B2GP-PLYP-D3(BJ)//ωB97X-D3(BJ) gives dissociative electron capture by LaBr to give La + Br⁻ in the gas phase (remark: not checked against measurements; includes a large, rough spin-orbit shift; a ground state's spin is unsure; spin-contaminated; an atom's spin-orbit lowering may be too small) a thermochemical threshold energy at 0 K of 1.37 eV.
r2SCAN+rVV10 gives the reaction Hf(NMe2)4 → Hf(NMe2)3* + NMe2* (dissociative adsorption) on bare bixbyite In2O3(111) (1.78 nm² cell) (remark: charge probably enters the slab's conduction band, so it's sensitive to the k-mesh and method) a zero-point correction to the reaction energy (from the separated reactants to the product) of -0.02 eV.
r2SCAN+rVV10 predicts that a 5-layer stack of GaSe in AbbA BccB CaaC AbbA BccB stacking (atomic planes listed from the bottom, A/B/C for anions and a/b/c for cations) has a lattice constant (fixed at the lone layer's) of 3.751 Å.
r2SCAN ΔSCF on r2SCAN+rVV10 geometries predicts that a Cl atom (in Cl2HSi; bonded to Si; one of 2 alike) of reacted SiHCl3 (split into Cl2HSi (on Ge) and Cl (on Si)) on clean p(2×2)-reconstructed Si₀.₅Ge₀.₅(100) surface with asymmetric dimers (surface coverage 0.82 nm⁻²) (remark: its lab check passed, but had no case like this; one random arrangement of the alloy; other products may be lower) has a core-level Cl 2p3/2 binding energy (from the vacuum level of the adsorbate-free surface, calibrated to one measured line) of 204.73 eV.
rev-vdW-DF2//r2SCAN+rVV10 predicts that trimethylaluminium adsorbed on a full inhibitor layer of bis(dimethylamino)dimethylsilane (bound by SiMe2(NMe2)2 → SiC4H12N* + C2H6N*; 1.3 per nm²) on clean tungsten (110) surface (1.48 nm² surface unit cell) (remark: not checked against measurements) has a molecular adsorption energy (negative if bound) of -0.45 eV.
PBEsol predicts that antipolar orthorhombic (Pbca) Hf0.5Zr0.5O2 with Sn on 18.8% of the cation sites (stress-free, one quasi-random Hf13Zr13Sn6O64 cell) (remark: not checked against measurements) has a shortest edge of the pseudocubic cell of 5.009 Å, a middle edge of the pseudocubic cell of 5.062 Å and a longest edge of the pseudocubic cell of 5.228 Å.
transition-state theory on optB88-vdW//r2SCAN+rVV10 gives HfCl4 adsorbed on a full inhibitor layer of 1,3-dimethylimidazol-2-ylidene (bound by IMe + H* → C5H9N2*; 0.7 per nm²) on OH-terminated amorphous SiO₂ (4.1 OH nm⁻²) (1.45 nm² surface unit cell) (remark: not checked against measurements; one patch of a glass that a learned potential made; the slab has a lower form; with estimated vibrations) a Arrhenius activation energy of molecular desorption (250 °C) of 2.24 eV, a log10 of the rate constant of molecular desorption in s⁻¹ (150 °C) of -8.7, a log10 of the rate constant of molecular desorption in s⁻¹ (250 °C) of -3.6 and a log10 of the rate constant of molecular desorption in s⁻¹ (350 °C) of -0.1.
collision-limit rate theory on ωB97M-V//ωB97X-D3(BJ) gives the gas-phase ligand exchange TaBr5 + BH3 → TaHBr4 + BH2Br (remark: not checked against measurements; no saddle was found, and the real rate may be far lower) a log10 of an upper bound on the reaction probability per collision (100 °C, high-pressure limit) of -1.5, a log10 of an upper bound on the reaction probability per collision (200 °C, high-pressure limit) of -1.0, a log10 of an upper bound on the reaction probability per collision (300 °C, high-pressure limit) of -0.7 and a log10 of an upper bound on the reaction probability per collision (400 °C, high-pressure limit) of -0.5.
LAK on r2SCAN+rVV10 geometries predicts that 2H-MoSe₂ (P63/mmc) substitutionally doped with vanadium to 5.0×10²⁰ cm⁻³ (3.12% of the molybdenum sites) (bulk layered material, ordered neutral dopants, lattice constants fixed at pristine r2SCAN+rVV10 values, SOC neglected) (remark: the same calculation in HSE06 missed its lab check) has a calculated change in the band gap on doping (between the host-like band edges) of -0.040 eV.
PBEsol ΔSCF on HSE06 geometries predicts that a Si atom (bonded to 4 O at 1.61 to 1.63 Å; 5.6 Å into the amorphous SiO2 from the interface) in a stack of SiO2 on relaxed Si0.25Ge0.75(001) (remark: atoms' shifts narrowly missed their lab check; one small model of the interface; the alloy is an ordered stand-in; the frozen core made Si's shifts 12% too large in test molecules; includes this model's interface dipole) has a core-level Si 2p binding-energy shift (relative to the mean line inside the Si0.25Ge0.75) of 4.08 eV, an initial-state part of the Si 2p shift (relative to the mean line inside the Si0.25Ge0.75) of 1.54 eV and a final-state (screening) part of the Si 2p shift (relative to the mean line inside the Si0.25Ge0.75) of 2.54 eV.
HSE06 gives Ge substituting for Al in wurtzite aluminum nitride [P6₃mc, #186] (net magnetization 1 μB (q = 0), 0 μB (q = -1)) (remark: one charge is never the lowest (negative U); one vibration describes it poorly; such values missed their lab check) a Huang Rhys factor (charge 0, from the geometry of charge -1) of 33, an effective phonon energy (charge 0, along the 0/-1 configuration coordinate) of 39 meV, a Huang Rhys factor (charge -1, from the geometry of charge 0) of 29, an effective phonon energy (charge -1, along the 0/-1 configuration coordinate) of 54 meV and an emission width at 0 K (hole capture at charge -1) of 0.51 eV.
ωB97X-D3(BJ) predicts that the transition state of the gas-phase ligand exchange MoF6 + SiH3N(CH3)2 → Mo(N(CH3)2)F5 + SiH3F (singlet reaction channel) has a Mo-F distance (breaking bond) of 2.17 Å, a Mo-F Mayer bond order (breaking bond) of 0.41, a Si-N distance (breaking bond) of 2.03 Å, a Si-N Mayer bond order (breaking bond) of 0.55, a Mo-N distance (forming bond) of 2.15 Å and a Mo-N Mayer bond order (forming bond) of 0.77.